Calculated properties

Calculations on tetragonal ScMnPt₂ [P4/mmm] ((001) in-plane biaxial strain of -3.6%) with DFT-PBEsol yield a net magnetic moment of 0.94 μB per atom.

Calculations on monoclinic MnPt₂Ni₄ [C2/m] with DFT-PBEsol yield a net magnetic moment of 0.93 μB per atom.